PET-MAD-S 1.6 (machine-learned potential) gives arsenic on the palladium site (4-fold site) in Pd₂Si (palladium silicide) in P31m, trigonal (1-in-18 replacement) a substitution energy of 2.99 eV.
DFT (PBEsol) gives a (001) film of CsF₂ (approximately 11 Å thick, with Br on the outermost F sites) a mean distance to the nearest neighbour of 2.419 Å and a height between the outermost atoms of 13.03 Å.
DFT (PBEsol) predicts that Mn2FeCoAl2 in P4mm has a density of states within about 0.4 eV of the Fermi level of 0.757 states/eV per atom, a spin polarisation near the Fermi level of -5.08 %, a shear modulus (Hill average) of 116.4 GPa, a Young's modulus (Hill average) of 290.4 GPa, a largest spin moment on one atom of 2.127 μB and an energy of mixing from MnFeAl and MnCoAl in the P4/nmm structure of -17.42 meV/atom.
DFT (PBEsol) gives a neutral silicon-on-germanium antisite (next to 1 Ge, 2 Si and 1 Sn) in SnGe₂Si₁₃ in Cm, monoclinic (supercell size: 32 atoms, reference: pure elements) a defect formation energy of -0.01 eV.
DFT-LDA predicts that a neutral magnesium-on-germanium antisite in MgAl₂GeN₄ in Pm, monoclinic (simulation box of 32 atoms) has a calculated widest gap near the Fermi level of 2.780 eV and a calculated gap between filled and empty levels of 0.000 eV.
DFT (PBEsol) predicts that the (001) surface of CrAsTe in P213 (9.4 Å film) has an electron affinity of 4.65 eV.
DFT-LDA gives Sb₃AsN₄O₄ in P1, triclinic (remark: doubtful: it includes the strain energy of another functional's geometry) an energy of formation of -0.24 eV per atom.
r²SCAN+D3(BJ) gives ZrTiSe₄ in P2/m, monoclinic a lattice constant a of 6.091 Å, a lattice constant b of 3.669 Å and a lattice constant c of 6.361 Å.
HSE06 hybrid DFT gives Ca substituting for Rb in RbKS in Pnma (1 in 8) a calculated widest gap near the Fermi level of 2.302 eV, a calculated gap between filled and empty levels of 0.215 eV, a net spin moment of the cell of 1 μB and a largest spin moment on one atom of 0.113 μB.
HSE06 hybrid DFT predicts that V2MoMn in Fm-3m has a density of states within about 0.4 eV of the Fermi level of 0.524 states/eV per atom.
r2SCAN meta-GGA predicts that LaRhSn₂ in R3̄m, rhombohedral has a density of states within about 0.4 eV of the Fermi level of 0.499 states/eV per atom.
DFT-LDA gives a neutral vacant nickel site (12-fold site) in TiNi₃Si₄ in Pmc2₁, orthorhombic (simulation box of 32 atoms) a density of states within about 0.4 eV of the Fermi level of 0.453 states/eV per atom.
BEEF-vdW predicts that the (10-10) surface of Ti3Co2Cu in P-3m1 (10.9 Å film) has a net moment of 0.04 μB per atom.
TPSS gives CsH₂PO₄ (cesium dihydrogen phosphate) in Fdd2, orthorhombic (remark: doubtful: it includes the strain energy of another functional's geometry) an energy of formation of -1.81 eV per atom. Measurements on CsH2PO4 (P21/m) find a formation enthalpy of -374 kcal/mol (298 K).
rev-vdW-DF2 predicts that the (11-20) surface of BaPdAs in P-6m2 (10.8 Å film) has a work function of 3.47 eV.
SevenNet-l3i5 (machine-learned potential) predicts that neutral interstitial germanium in SrCaCuGe₂Si in Fmmm, orthorhombic (supercell size: 24 atoms, reference: pure elements) has a defect formation energy of 0.78 eV.
MACE-MPA-0 (machine-learned potential) predicts that tin on the bismuth site in Y₂BiO₂ in I4/mmm, tetragonal (1-in-5 replacement) has a substitution energy of 0.41 eV.
rVV10 gives zinc on the gold site (site 1 of 3) in ScAu₃O₆ in P1̄, triclinic (1-in-9 replacement) (remark: doubtful: it includes the strain energy of another functional's geometry) a substitution energy of -1.58 eV.
DFT (PBEsol) predicts that Cl substituting for B (site 2 of 2) in β-MoB2 in R-3m (1 in 16) has a density of states within about 0.4 eV of the Fermi level of 0.302 states/eV per atom.
PET-OMat-S (machine-learned potential) gives PtSnSe in Pca2₁, orthorhombic a bulk modulus of 104 GPa.
r2SCAN meta-GGA gives PtAu2Zn in P4/mmm a lattice constant a of 3.964 Å and a lattice constant c of 4.046 Å.
r²SCAN+rVV10 gives a neutral tungsten-on-tellurium antisite (site 1 of 2) in NbW₂S₄Te₂ in P1, triclinic (simulation box of 36 atoms) a mean outward shift of the defect site's first shell of neighbours of -0.028 Å and a largest shift of a host atom of 0.194 Å.
WC gives Y₂ScRh₃(110) in P4/mmm, tetragonal (d_slab = 9.3 Å) a density of states within about 0.2 eV of the Fermi level of 0.675 states/eV per atom.
PBEsol+DMFT predicts that La₆CoTe₂ in P31m, trigonal has a largest lasting moment of a d shell in the paramagnet of 0.161 μB and a largest instantaneous moment of a d shell of 1.471 μB.